According to DD-PBE0 on HSE06 geometries, F on C's site next to vanadium (V, which isn't a vacancy) on Si's site in 4H-SiC (P63mc) (4H polytype, charge +1, spin 3/2, on the hexagonal site of C and the quasi-cubic site of Si, about C1 symmetry, nucleus: Si with 4 C at 1.87 to 1.89 Å, 5.31 Å from the atom with the most spin) (remark: this charge is never the stable one; a state with opposed spins is lower; the ground state is unsure; the isotropic part lacks core polarization) has an A_iso(²⁹Si) of -14.4 MHz and a ²⁹Si dipolar hyperfine coupling T (A∥ = a_iso + 2T) of -1.15 MHz.
According to DD-PBE0 on HSE06 geometries, the complex formed by substitutional Se and substitutional Se in silicon (Si) (charge +1, spin 1/2, about D3d symmetry, nucleus: Si with 4 Si at 2.35 to 2.36 Å, 5.86 Å from the atom with the most spin, mean of 12 alike) (remark: probably depends on the cell's size; sensitive to the k-mesh; the isotropic part lacks core polarization) has an A_iso(²⁹Si) of -9.93 MHz and a ²⁹Si dipolar hyperfine coupling T (A∥ = a_iso + 2T) of -0.36 MHz.
According to PBEsol on HSE06 geometries, Tc on Si's site in β-Si3N4 (P63/m) (charge +1, spin 1, about Cs symmetry, nucleus: Si with 4 N at 1.72 to 1.75 Å, 3.09 Å from the atom with the most spin, mean of 2 alike) (remark: the isotropic part lacks core polarization) has an A_iso(²⁹Si) of -10.7 MHz and a ²⁹Si dipolar hyperfine coupling T (A∥ = a_iso + 2T) of -0.88 MHz.